DFT results

Within r2SCAN + Kubo-Greenwood on PBEsol geometries, bromine atoms randomly occupying tantalum lattice sites in cubic Ta (Im3̄m) (N_defects/N_sites = 6.0/100, static ions, directional average) is found to have an electrical resistivity in the T → 0 limit of 46.6 μΩ·cm and a specific residual resistivity of the defects ρ_0/c of 7.8 μΩ cm per % of sites. the conversion of Ta(CH₃O)₂(NH₂)* to Ta(CH₃OH)(CH₃O)(NH)* on N-terminated ε-TaN(101̄1) was studied in harmonic transition-state theory on optB88-vdW//rev-vdW-DF2 (remark: the same calculation in rev-vdW-DF2 missed its lab check on barriers), where its 200 °C forward rate constant, log10(k/s⁻¹) equals -1.0, its 300 °C forward rate constant, log10(k/s⁻¹) equals 1.4, its 400 °C forward rate constant, log10(k/s⁻¹) equals 3.0 and its log10 k_b(300 °C) in s⁻¹, backward reaction equals 7.9. An O atom (bonded to 3 In; 3.12 Å from the defect) at an O vacancy holding one H (charge +1; as H on metal; the missing O was bonded to 2 In and 1 Ga; nearest metals Ga at 1.7 Å, In at 2.2 Å, In at 2.3 Å, In at 3.6 Å and In at 3.7 Å) in amorphous In-Ga oxide (In:Ga = 1:1) was studied in LAK on r2SCAN geometries (remark: such values missed their lab check; a learned potential made the glass), where its C_Q (e²qQ/h) of ¹⁷O equals 5.39 MHz. F on O's site next to Hf on Al's site in α-Al2O3 (R-3c) (charge -1, spin 1/2, about C1 symmetry, nucleus: Al with 5 O at 1.81 to 2.05 Å, 2.68 Å from the atom with the most spin) was studied in PBEsol on HSE06 geometries, where its ²⁷Al quadrupolar coupling constant equals -9.82 MHz and its net spin within the atom's Voronoi cell equals 0.123 electrons. the elementary step CH₃C(O)CHC(CH₂)O* → CH₂C(O)CHC(CH₂)O* + H* at the Al/Ru-terminated (110) surface of RuAl was studied in rev-vdW-DF2, where its carbon-hydrogen distance in the activated complex (bond being broken) equals 1.42 Å, its modulus of the imaginary harmonic frequency of the transition structure on a rigid slab equals 690 cm⁻¹, its net atomic Bader charges summed over the adsorbate in the transition state equals -1.78 e and its ZPVE correction to the forward barrier height equals -0.16 eV. The etch step CCl4(g) → CCl3 (on 2 Mg) + Cl (on 2 Mg), where the CCl3 is held only through its Cl, with no bond from its C to the surface (CCl4 breaking its C-Cl bond) on clean MgO(100) surface (1.41 nm² surface cell) was studied in r2SCAN+rVV10 (remark: the saddle may be that of another motion), where its zero-point vibrational energy (ZPVE) correction to the barrier height from the adsorbed state equals -0.07 eV and its ΔZPE (separated reactants → TS) equals -0.05 eV. Within HSE06 on r2SCAN geometries, an O atom (bonded to 1 Ga and 2 Zn; to 2 Ga and 1 Zn without the defect; 1.93 Å from the defect) at an O vacancy (charge +2; the missing O was bonded to 1 Ga and 3 Zn; nearest metals Zn at 2.2 Å, Ga at 2.3 Å, Zn at 2.5 Å, Zn at 2.6 Å and Ga at 3.1 Å) in amorphous In-Ga-Zn oxide (In:Ga:Zn = 1:3:6) (remark: such values missed their lab check; a learned potential made the glass; includes a lasting rearrangement of the glass) is found to have a C_Q (e²qQ/h) of ¹⁷O of -5.05 MHz. Within r2SCAN on HSE06 geometries, silver replacing gallium (AgGa) in GaN (charge +1, spin 3/2, about C3v symmetry, nucleus: Ga with 4 N at 1.93 to 1.95 Å, 3.24 Å from the atom with the most spin, mean of 6 alike) (remark: the isotropic part lacks core polarization; in a test radical the isotropic part was over 25% off the all-electron value) is found to have a ⁶⁹Ga isotropic hyperfine coupling of -25.7 MHz and an axial hyperfine coupling constant b of ⁶⁹Ga (with A∥ = a + 2b) of 0.65 MHz. CCC(a) → C2(a) + C(a) on Ru(101̄5) precovered with 14.8 × 10¹⁴ O atoms/cm² (surface cell area 1.35 nm²) was studied in harmonic transition-state theory on rev-vdW-DF2 (remark: this method missed its lab check on clean surfaces' barriers; the surface itself rearranges; the layer rearranges into a higher form than its reference, and a lower one may exist; the search may have missed a lower arrangement of the layer; only an estimate, as no saddle converged), where its 200 °C forward rate constant, log10(k/s⁻¹) equals 7.3, its 300 °C forward rate constant, log10(k/s⁻¹) equals 8.3, its 400 °C forward rate constant, log10(k/s⁻¹) equals 9.0 and its log10 of the backward rate constant in site⁻¹ s⁻¹ at 300 °C and unit coverages equals 3.5. Within PBE0-D3(BJ)//ωB97X-D3(BJ), the gas-phase ligand exchange SiH2I2 + TiCl4 → SiHClI2 + TiHCl3 (remark: not checked against measurements; part of the path wasn't followed, so the barrier may be higher) is found to have an enthalpy change from the separated reactants to the singlet activated complex at 298 K of 91.9 kJ mol⁻¹. Within transition-state theory on r2SCAN+rVV10, an isolated Pt atom adsorbed at the B-type ledge of Ag(111) (triangular microfacet geometry) (remark: this method missed its lab check on barriers; the adatom is metastable, as it's lower once it enters or rearranges the surface; only a scale, as the barrier is under 3 kT) is found to have a k_terrace per path for hopping (T = 25 °C) of 1.8e+11 s⁻¹, a k_terrace per path for hopping (T = 100 °C) of 2.6e+11 s⁻¹, a k_terrace per path for hopping (T = 250 °C) of 4.1e+11 s⁻¹ and a k_terrace per path for hopping (T = 400 °C) of 5.2e+11 s⁻¹. Within r2SCAN on HSE06 geometries, the complex formed by lithium replacing zinc and sulfur replacing oxygen (LiZn–SO) in ZnO (charge 0, spin 1/2, about Cs symmetry, nucleus: S with 3 Zn at 2.28 to 2.30 Å and 1 Li at 2.43 Å, part of the defect and with the most spin) (remark: this charge is never the stable one) is found to have a ³³S NQCC of -15.7 MHz and a net spin within the atom's Voronoi cell of 0.372 electrons. Within PBEsol on r2SCAN geometries, an interstitial niobium atom (Nbᵢ) in cubic Mo₃Si (Pm3̄n) (remark: not checked against measurements; it pushes an atom of Mo off its site) is found to have an E_sol(Nb) vs. bulk Nb of 7.33 eV. Within r2SCAN+rVV10//rev-vdW-DF2, N2H4 adsorbed on Mo(321) precovered with 5.4 I per nm² (1.11 nm² cell) (remark: the same calculation in rev-vdW-DF2 missed its lab check on clean surfaces) is found to have a binding energy to the surface (negative if bound) of -1.41 eV and a weakening of adsorption relative to the clean surface (positive if weaker) of 0.65 eV. Within r2SCAN on HSE06 geometries, the complex formed by carbon replacing oxygen and gallium replacing indium (CO–GaIn) in cubic In₂O₃ (charge +3, spin 1/2, on the In site with 6 O at a mean 2.19 Å, about C1 symmetry, nucleus: C with 2 O at 1.27 Å and 1 Ga at 1.91 Å, part of the defect, 4.35 Å from the atom with the most spin) (remark: probably depends on the cell's size; in a test radical the isotropic part was over 25% off the all-electron value) is found to have a carbon-13 contact hyperfine coupling of 16.3 MHz and an axial component b of the carbon-13 hyperfine tensor (A∥ = a + 2b) of 2.90 MHz. The reaction O-AlMeCl* + O3 → O-AlCl(CH2-OOOH)* (oxidant's insertion; following O-H* + AlMe2Cl → O-AlMeCl* + CH4; the grafted Al is bonded to one O and one OH of the surface) on α-cristobalite SiO₂(101) with 4.9 Q3 silanols (single Si-OH) per nm² (1.63 nm² surface cell) was studied in r2SCAN+rVV10, where its length of the newly formed C-O bond in the product equals 1.41 Å and its length of the newly formed H-O bond in the product equals 0.97 Å.